First-principles data

The band of the bend of OH bonded to Si (one mode per cell) at the reacting site after the step O-H* + Ir(EtCp)(cod) → O-Ir(cod)* + EtCpH (cod = 1,5-cyclooctadiene) on α-cristobalite SiO2(101) surface with 4.9 single silanol groups per nm² (cell area 1.6 nm²) was studied in r²SCAN+rVV10 (remark: not checked against measurements; the product may have lower forms), where its IR intensity per cell from the dynamic dipole normal to the surface equals 84 km/mol.
Within rev-vdW-DF2, the band of the symmetric Ir-Si stretch of SiH bonded to three Ir (mixed with the bend of IrH bonded to 9 Ir and Si; 2 modes per cell) at the reacting site after the step SiH2Cl* → SiH2* + Cl* (earlier: SiH2Cl2 dissociates at its bond to Cl) on pristine Ir(111) (cell area 1.0 nm²) (remark: not checked against measurements; one H had left the Si atom beforehand, which the equation doesn't show; the product may have lower forms) is found to have an IR intensity per cell from the dynamic dipole normal to the surface of 3.6 km/mol.
Within r²SCAN+rVV10, the band of the umbrella of CH3 bonded to N (mixed with the antisymmetric deformation of CH3 bonded to N; 7 modes per cell) at the reacting site after the step Ti(NMe2)4 → Ti(NMe2)3* + NMe2* on pristine Ru(0001) (cell area 1.0 nm²) (remark: not checked against measurements; the product may have lower forms) is found to have an IR intensity per cell from the dynamic dipole normal to the surface of 2.9 km/mol.
Within rev-vdW-DF2, the band of the bend of NH bonded to three Al (the higher in wavenumber of 2 such; one mode per cell) at the reacting site before the step O-H* + HfCl4 → O-HfCl3* + HCl on (10-10) face of AlN whose topmost Al atoms each carry one OH and whose topmost N atoms each carry one H (cell area 0.9 nm²) (remark: not checked against measurements) is found to have an IR intensity per cell from the dynamic dipole normal to the surface of 0.0 km/mol.
Within GGA-PBEsol, the band of the antisymmetric Ga-O stretch of O bonded to three Ga and Zn (mixed with the Zn-O stretch of O bonded to three Ga and Zn; one mode per cell) at the reacting site before the step O-GaMe2* + H2O → O-GaMe(OH)* + CH4 (earlier: GaMe3 binds at O-H and loses Me as CH4) on amorphous InGaZnO4 with 6.9 OH per nm² (1.2 nm² cell) (remark: not checked against measurements; one small patch, and a learned potential made the glass; noisy force constants; less sure, as it couples to atoms that were held; rough, from few k-points) is found to have an IR intensity per cell summed over both in-plane directions of 390 km/mol.
Within GGA-PBEsol, the band of the Ge-H stretch of GeH bonded to three Ge (one mode per cell) at the reacting site after the step SiH3CH3(g) → SiH2CH3* + H* (at the two atoms of one dimer (bare Ge and bare Ge)) on pristine Ge(001)(2×1) (cell area 2.6 nm²) (remark: not checked against measurements; the product may have lower forms) is found to have an IR intensity per cell from the dynamic dipole normal to the surface of 19 km/mol.
The band of the Mo-O stretch of O bonded to three Hf and Mo (mixed with the Mo-O stretch of OH bonded to Hf and Mo; Hf-O stretch of O bonded to three Hf and Mo; one mode per cell) at the reacting site after the step O-MoF5* + H2O → O-MoF4(OH)* + HF (earlier: MoF6 binds at O-H and loses F as HF) on hydroxylated monoclinic HfO2(-111) with terminal and bridging OH densities of 2.3 and 2.3 nm⁻² respectively (cell area 1.3 nm²) was studied in GGA-PBEsol (remark: not checked against measurements; other bonds also changed, which the equation doesn't show; the product may have lower forms), where its IR intensity per cell from the dynamic dipole normal to the surface equals 60 km/mol.
Within r²SCAN+rVV10, the band of the bend of SiH bonded to two C and Si (the lower in wavenumber of 2 such; one mode per cell) at the reacting site after the step C2H2(g) → C2H2* (at the two atoms of one dimer (bare Si and bare Si)) on otherwise H-covered 3C-SiC(001)-2×1 (1.5 nm² cell) (remark: not checked against measurements; the product may have lower forms; less sure, as it couples to atoms that were held) is found to have an IR intensity per cell from the dynamic dipole normal to the surface of 0.3 km/mol.
The band of the antisymmetric Mo-O stretch of O bonded to C and three Mo (mixed with the skeletal bend at Mo bonded to 10 Mo and O; one mode per cell) at the reacting site before the step OMe* + H* → MeOH (earlier: MeOH dissociates at a bond to H) on pristine Mo(110) (cell area 1.1 nm²) was studied in r²SCAN+rVV10 (remark: not checked against measurements), where its IR intensity per cell from the dynamic dipole normal to the surface equals 0.0 km/mol.
The band of the Si-H stretch of SiH bonded to two Cl and Si (one mode per cell) at the reacting site after the step SiHCl3(g) → SiHCl2* + Cl* (at two neighbouring top atoms (bare Si and bare Si)) on otherwise H-passivated (111) surface of Si (cell area 1.2 nm²) was studied in r²SCAN+rVV10 (remark: not checked against measurements; the product may have lower forms), where its IR intensity per cell from the dynamic dipole normal to the surface equals 1.2 km/mol.
Within GGA-PBEsol, the band of the O-H stretch of hydrogen-bonded OH bonded to two Al (the higher in wavenumber of 2 such; 2 modes per cell) at the reacting site after the step O-H* + MoOCl4 → O-MoOCl3* + HCl on hydroxylated (0001) surface of α-Al2O3 at a bridging OH coverage of 15.3 nm⁻² (cell area 1.4 nm²) (remark: not checked against measurements; the product may have lower forms; rough, from few k-points) is found to have an IR intensity per cell summed over both in-plane directions of 1300 km/mol.
Within GGA-PBEsol, the band of the symmetric N-H stretch of NH2 bonded to Si (2 modes per cell) at the reacting site before the step N-H* + Hf(NMe2)4 → N-Hf(NMe2)3* + HNMe2 on a-Si3N4 surface (4.3 NH2 nm⁻², 4.3 NH nm⁻²) (cell area 1.2 nm²) (remark: not checked against measurements; one small patch, and a learned potential made the glass; rough, from few k-points) is found to have an IR intensity per cell summed over both in-plane directions of 8.5 km/mol.
The band of the rock of NH2 bonded to Ga (2 modes per cell) at the reacting site before the step N-H* + SiMe3(NMe2) → N-SiMe3* + HNMe2 on (10-10) face of GaN whose topmost Ga atoms each carry one NH2 and whose topmost N atoms each carry one H (cell area 1.0 nm²) was studied in GGA-PBEsol (remark: not checked against measurements; rough, from few k-points), where its IR intensity per cell summed over both in-plane directions equals 160 km/mol.
The band of the bend of CH bonded to two C and two W (mixed with the bend of CH bonded to two C and W; C-C stretch of CH bonded to two C and W; the 3rd highest in wavenumber of 5 such; 2 modes per cell) at the reacting site after the step RuCp2 → Ru(C5H5)* + C5H5* on pristine W(110) (cell area 1.1 nm²) was studied in r²SCAN+rVV10 (remark: not checked against measurements; the product may have lower forms), where its IR intensity per cell from the dynamic dipole normal to the surface equals 0.8 km/mol.
The band of the Mo-F stretch of F bonded to Al and Mo (mixed with the Al-F stretch of F bonded to Al and Mo; the highest in wavenumber of 3 such; one mode per cell) at the reacting site after the step MoF6 → MoF5* + F* on pristine Al(111) (cell area 1.1 nm²) was studied in r²SCAN+rVV10 (remark: not checked against measurements; the product may have lower forms), where its IR intensity per cell from the dynamic dipole normal to the surface equals 0.0 km/mol.